Formula, Symmetry, Functional, Result
C10H14CoN8O2, C2/m, r2SCAN+rVV10, E_form -0.12 eV atom⁻¹
Rb2TlAlSb2, Ibam, r2SCAN+rVV10, rubidium 4p occupation number per atom 6.0; band center ε_4p − E_VBM of occupied Rb states -12.68 eV; thallium 6s occupation number per atom 1.8; band center ε_6s − E_VBM of occupied Tl states -5.73 eV; thallium 6p occupation number per atom 1.4; aluminum 3p occupation number per atom 1.9
Sr2Cu2US5, "C2/m, no. 12", r2SCAN, average partial charge on strontium by Bader partitioning 1.55 e; average partial charge on copper by Bader partitioning 0.46 e; average partial charge on uranium by Bader partitioning 2.03 e; average partial charge on sulfur by Bader partitioning -1.21 e
Y4Ni13C4, "Cmmm, no. 65", r2SCAN, Bader volume averaged over Y sites 14.0 Å³; Bader volume averaged over Ni sites 13.2 Å³; Bader volume averaged over C sites 9.5 Å³
CsCl-type LuCd, "Pm-3m, no. 221", r2SCAN, average partial charge on lutetium by Bader partitioning 1.43 e; average partial charge on cadmium by Bader partitioning -1.43 e
C13H17NO3, "Cc, no. 9", r2SCAN+rVV10, mh at 10° to [100] 29 m0
BaCuScTeSe2, "Cmcm, no. 63", HSE06, calculated band gap Eg 1.07 eV
PtH2I6, "C2/c, no. 15", r2SCAN+rVV10, H-site Vzz 1.30 ×10²¹ V/m²; EFG asymmetry parameter η at the H site 0.01; abs(CQ) for H 0.090 MHz; highest H NQR frequency 0.068 MHz
Sc4AgAl3, "Pmmm, no. 47", r2SCAN, Ag-site Vzz 1.72 ×10²¹ V/m²; EFG asymmetry parameter η at the Ag site 0.11
Li2Fe3SbO8, "P63mc, no. 186", r2SCAN+U, absolute value of the spin moment μS at the Fe site (SOC included) 3.94 μ_B
Y2BiSb, I41/amd, r2SCAN+rVV10, Y-site Vzz 0.15 ×10²¹ V/m²; EFG asymmetry parameter η at the Y site 0.45; Bi-site Vzz 2.38 ×10²¹ V/m²; EFG asymmetry parameter η at the Bi site 0.00; abs(CQ) for Bi 24.3 MHz; highest Bi NQR frequency 4.05 MHz
LiBaAlBi2, "I-4m2, no. 119", r2SCAN+rVV10, band center ε_6p − E_VBM of occupied Bi states -2.40 eV
Ca5ScAu6, "Cmmm, no. 65", r2SCAN, shortest Sc–Au distance 2.91 Å; shortest Ca–Au distance 3.01 Å
C12H8INO2, "Fdd2, no. 43", r2SCAN+rVV10, elastic stiffness C11 15.1 GPa; elastic stiffness C12 13.0 GPa; elastic stiffness C13 3.9 GPa; elastic stiffness C22 15.3 GPa; elastic stiffness C23 2.3 GPa; elastic stiffness C33 95.5 GPa
Lu2(CN2)3, "R-3c, no. 167", r2SCAN, energy offset between the first and second valence bands 0.00 eV
RbScW2O8, "P-3m1, no. 164", r2SCAN, E_form -2.69 eV atom⁻¹
BaGe(BO3)2, R-3, HSE06, calculated band gap Eg 6.14 eV
SrZrN2, "I-42d, no. 122", r2SCAN, abs(CQ) for Zr 35.4 MHz; highest Zr NQR frequency 10.6 MHz; N-site Vzz 2.25 ×10²¹ V/m²; EFG asymmetry parameter η at the N site 0.77; abs(CQ) for N 1.11 MHz; highest N NQR frequency 1.05 MHz
C2H4N4O2S2, "P21/c, no. 14", r2SCAN+rVV10, CBM effective mass 8.40 m0
LiLaEuS3, "C2/m, no. 12", r2SCAN, total magnetic moment per atom 0.00 Bohr magnetons per atom
C11H15BINO4, "P21, no. 4", r2SCAN+rVV10, Bader volume averaged over C sites 9.7 Å³; Bader volume averaged over H sites 5.2 Å³; Bader volume averaged over B sites 2.0 Å³; Bader volume averaged over O sites 17.7 Å³; Bader volume averaged over N sites 10.6 Å³; Bader volume averaged over I sites 47.8 Å³
CoRh2Se4, "C2/m, no. 12", r2SCAN, "relative change in magnetic moment per unit volumetric strain, (dM/M)/(dV/V) 0.54; K 80.4 GPa"
Y6Mg5Au, "Cmmm, no. 65", r2SCAN, N(EF) with SOC 0.82 per eV per atom
Sr2Ni5Cu12, R-3m, r2SCAN, Bader volume averaged over Sr sites 16.7 Å³; Bader volume averaged over Ni sites 12.4 Å³; Bader volume averaged over Cu sites 13.6 Å³